Simulation summary

| Compound | Space group | System | Functional | Result |
|---|---|---|---|---|
| Pt₄AuCu | P4/mmm, no. 123 | (110) surface plane, slab thickness = 7.8 Å | vdW-DF3-opt2 | DOS within ~0.2 eV of E_F 1.197 states/eV per atom |
| CaMg8Y3 | P3m1 | neutral Y vacancy (next to 12 Mg and 4 Y), 36-atom cell | DFT (LDA) | DOS within ~0.4 eV of E_F 0.978 states/eV per atom |
| Sr₂Sc₂O₅ | C2/m, no. 12 | - | DFT (r2SCAN) | average volume per atom 14.7 A^3/atom |
| FeNi₆Ge | P4/mmm, no. 123 | neutral Ge vacancy defect (VGe), cell size N_atoms = 32 | rev-vdW-DF2 | DOS within ~0.4 eV of E_F 0.924 states/eV per atom; spin polarization near E_F -35.45 %; net spin magnetisation per cell 21.83 Bohr magnetons; maximum local spin moment 2.826 Bohr magnetons |
| Hf₂TiVMo₈ | P-4m2, no. 115 | - | DFT-PBEsol | average volume per atom 16.8 A^3/atom |
| Pt₂PdGe | C2/m, no. 12 | - | DFT (r2SCAN) | DOS within ~0.4 eV of E_F 0.292 states/eV per atom |
| Ti₂Ni₃Cu | P-3m1, no. 164 | (11-20) surface plane, slab thickness = 8.3 Å | DFT (r2SCAN) | mean nearest-neighbour (NN) spacing 2.410 Å; film thickness (nucleus to nucleus) 6.346 Å; shortest nearest-neighbor distance 2.354 Å |
| Hf₂Zr₂C₃ | P-1, no. 2 | - | r2SCAN+SOC | DOS within ~0.2 eV of E_F 0.321 states/eV per atom |